First-principles data

At the r²SCAN level, Ca2CuGe2 (space group C2/m) shows a phonon-limited resistivity at 300 K along the most conductive direction (r2SCAN) of 20.18 μΩ·cm, a resistivity anisotropy ρ_max/ρ_min (r2SCAN) of 2.70, a r2SCAN electron-phonon resistivity at 77 K in the Ziman approximation of 4.95 μΩ·cm, a r2SCAN phonon-limited TCR at 300 K of 0.359 % per K, a Drude mean free time of electrons at 300 K from the r2SCAN functional of 14.6 fs and an intraband plasma energy at the r2SCAN level of 3.31 eV.